Computed values

[ωB97X-D3(BJ)] gaseous Cu(dmap)Cl, dmap: 1-dimethylamino-2-propoxide: dipole moment μ = 6.27 D
[scalar-relativistic r2SCAN] neutral Co atom interacting with a neutral Zn atom in vacuum, sign convention: + for a positive Zn end, state: lowest found: μ at 0.25 Å separation = -0.13 D, μ at 0.3 Å separation = -0.37 D, μ at 0.35 Å separation = -0.96 D, μ at 0.4 Å separation = -0.72 D, μ at 0.45 Å separation = -0.90 D, μ at 0.5 Å separation = -0.96 D
[scalar-relativistic r2SCAN] an isolated pair of neutral Ti and Kr atoms, lowest electronic state found, positive if the Kr end is positive: μ at 0.6 Å separation = 2.74 D, μ at 0.7 Å separation = 2.16 D, μ at 0.8 Å separation = 0.44 D, μ at 0.9 Å separation = 0.99 D, μ at 1 Å separation = 0.52 D, μ at 1.1 Å separation = 0.48 D
[PBE0-D3(BJ)] gaseous [Lu(NH2)3]2: electric dipole moment = 0.03 D, energy of the highest occupied molecular orbital = -6.18 eV, theoretical HOMO-LUMO separation = 5.26 eV, ZPE correction to the electronic energy = 396.8 kJ mol⁻¹, standard molar entropy at 298 K = 507 J/(mol K), ω of the strongest IR band (harmonic) = 656 1/cm
[scalar-relativistic r2SCAN] an isolated pair of neutral Rh and Xe atoms, lowest electronic state found, positive if the Xe end is positive: μ at 2.4 Å separation = -0.03 D, μ at 2.6 Å separation = 0.31 D
[PBE0-D3(BJ)] gaseous Zr(MeCp)(NEtMe)3: electric dipole moment = 0.56 D, energy of the highest occupied molecular orbital = -5.50 eV, theoretical HOMO-LUMO separation = 5.23 eV, ZPE correction to the electronic energy = 1160.0 kJ mol⁻¹, standard molar entropy at 298 K = 699 J/(mol K), ω of the strongest IR band (harmonic) = 2958 1/cm
[rev-vdW-DF2] gaseous Ga2(C8H15N2)2(Me)4 (C8H15N2 has SMILES CC(C)(C)N=C1CCC[N-]1), from the crystal with space group P21/c, 4 formula units per primitive cell, hypothetical packing copied from the Al analogue: dipole moment μ = 3.46 D, ⟨Ga–N⟩ = 2.022 Å, ⟨Ga–C⟩ = 1.991 Å
[PBE0-D3(BJ)] gaseous W(OMe)6: electric dipole moment = 0.23 D, energy of the highest occupied molecular orbital = -7.51 eV, theoretical HOMO-LUMO separation = 5.98 eV, ZPE correction to the electronic energy = 663.2 kJ mol⁻¹, standard molar entropy at 298 K = 613 J/(mol K), ω of the strongest IR band (harmonic) = 555 1/cm
[PBE0-D3(BJ)] gaseous ScMe3: electric dipole moment = 1.62 D, energy of the highest occupied molecular orbital = -6.71 eV, theoretical HOMO-LUMO separation = 4.94 eV, ZPE correction to the electronic energy = 261.0 kJ mol⁻¹, standard molar entropy at 298 K = 404 J/(mol K), ω of the strongest IR band (harmonic) = 559 1/cm
[scalar-relativistic r2SCAN] an isolated pair of neutral O and Ar atoms, lowest electronic state found, positive if the Ar end is positive: μ at 0.8 Å separation = -2.49 D, μ at 0.9 Å separation = -1.39 D, μ at 1 Å separation = -0.25 D, μ at 1.1 Å separation = 0.77 D, μ at 1.2 Å separation = 1.59 D, μ at 1.3 Å separation = 2.20 D
[ωB97M-V without VV10//ωB97X-D3(BJ)] gaseous Ge(NHMe)4, name: tetrakis(methylamino)germane: μ = 0.24 D
[ωB97M-V without VV10//ωB97X-D3(BJ)] gaseous GaCl2(StBu), name: (tert-butanethiolato)dichlorogallium: μ = 3.38 D
[ωB97M-V without VV10//ωB97X-D3(BJ)] gaseous AlMeI2, name: diiodo(methyl)aluminium: μ = 1.65 D
[scalar-relativistic r2SCAN] neutral Zn atom interacting with a neutral Ir atom in vacuum, sign convention: + for a positive Ir end, state: lowest found: μ at 1.4 Å separation = 0.63 D, μ at 1.5 Å separation = 0.25 D, μ at 1.6 Å separation = -0.44 D, μ at 1.8 Å separation = -0.76 D, μ at 2 Å separation = 0.06 D, μ at 2.2 Å separation = -0.23 D
[PBE0-D3(BJ)] gaseous Ti(C5Me5)Br3: electric dipole moment = 5.93 D, energy of the highest occupied molecular orbital = -7.07 eV, theoretical HOMO-LUMO separation = 4.49 eV, ZPE correction to the electronic energy = 595.2 kJ mol⁻¹, standard molar entropy at 298 K = 601 J/(mol K), ω of the strongest IR band (harmonic) = 353 1/cm
[PBE0-D3(BJ)] gaseous Cu(dmamp), dmamp: 1-dimethylamino-2-methyl-2-propoxo: electric dipole moment = 5.13 D, energy of the highest occupied molecular orbital = -5.18 eV, theoretical HOMO-LUMO separation = 3.79 eV, ZPE correction to the electronic energy = 523.2 kJ mol⁻¹, standard molar entropy at 298 K = 429 J/(mol K), ω of the strongest IR band (harmonic) = 2997 1/cm
[ωB97M-V without VV10//ωB97X-D3(BJ)] gaseous SnH2Me2, name: dihydridodimethyltin: μ = 0.73 D
[ωB97M-V without VV10//ωB97X-D3(BJ)] gaseous TaF5(py), name: pentafluoro(pyridine)tantalum: μ = 7.42 D
[ωB97X-D3(BJ)] gaseous Si(CH3)2(N(CH3)2)(NHSi(OSiH3)3): dipole moment μ = 2.39 D
[PBE0-D3(BJ)] gaseous SeCl(SH): electric dipole moment = 1.68 D, energy of the highest occupied molecular orbital = -7.09 eV, theoretical HOMO-LUMO separation = 4.71 eV, ZPE correction to the electronic energy = 29.2 kJ mol⁻¹, standard molar entropy at 298 K = 311 J/(mol K), ω of the strongest IR band (harmonic) = 389 1/cm
[PBE0-D3(BJ)] gaseous SnH2(NMe3): electric dipole moment = 4.45 D, energy of the highest occupied molecular orbital = -5.50 eV, theoretical HOMO-LUMO separation = 4.81 eV, ZPE correction to the electronic energy = 354.6 kJ mol⁻¹, standard molar entropy at 298 K = 371 J/(mol K), ω of the strongest IR band (harmonic) = 1673 1/cm
[ωB97M-V without VV10//ωB97X-D3(BJ)] gaseous CuCp2, name: bis(cyclopentadienyl)copper: μ = 0.00 D
[PBE0-D3(BJ)] gaseous AlH2(CH3): dipole moment μ = 0.75 D, HOMO level = -8.09 eV, theoretical HOMO/LUMO gap, ΔE(H-L) = 6.76 eV, zero-point correction = 125.2 kJ mol⁻¹, standard molar entropy at 298 K = 275 J/(mol K)
[scalar-relativistic r2SCAN] neutral Cl atom interacting with a neutral Sb atom in vacuum, sign convention: + for a positive Sb end, state: lowest found: μ at 2 Å separation = 0.01 D, μ at 2.2 Å separation = 1.13 D
[ωB97M-V without VV10//ωB97X-D3(BJ)] gaseous ZnCl(OMe), name: chloro(methoxo)zinc: μ = 1.52 D
[PBE0-D3(BJ)] gaseous CoHF: electric dipole moment = 1.38 D, energy of the highest occupied molecular orbital = -8.74 eV, theoretical HOMO-LUMO separation = 5.10 eV, ZPE correction to the electronic energy = 20.0 kJ mol⁻¹, standard molar entropy at 298 K = 243 J/(mol K), ω of the strongest IR band (harmonic) = 397 1/cm
[ωB97X-D3(BJ)] gaseous Ga(N(CH3)2)(CH3)2: dipole moment μ = 0.15 D
[ωB97M-V without VV10//ωB97X-D3(BJ)] gaseous AsH2I, name: iodoarsine: μ = 1.64 D
[PBE0-D3(BJ)] gaseous InH2Br: electric dipole moment = 2.64 D, energy of the highest occupied molecular orbital = -7.82 eV, theoretical HOMO-LUMO separation = 5.78 eV, ZPE correction to the electronic energy = 32.7 kJ mol⁻¹, standard molar entropy at 298 K = 288 J/(mol K), ω of the strongest IR band (harmonic) = 1872 1/cm
[ωB97M-V without VV10//ωB97X-D3(BJ)] gaseous Hf(OtBu)4, name: tetrakis(tert-butoxo)hafnium: μ = 1.27 D
[scalar-relativistic r2SCAN] an isolated pair of neutral H and Sb atoms, lowest electronic state found, positive if the Sb end is positive: μ at 1.2 Å separation = -0.84 D, μ at 1.3 Å separation = -0.65 D, μ at 1.4 Å separation = -0.46 D
[PBE0-D3(BJ)] gaseous AlMe2Br: electric dipole moment = 2.14 D, energy of the highest occupied molecular orbital = -7.76 eV, theoretical HOMO-LUMO separation = 6.97 eV, ZPE correction to the electronic energy = 189.0 kJ mol⁻¹, standard molar entropy at 298 K = 362 J/(mol K), ω of the strongest IR band (harmonic) = 746 1/cm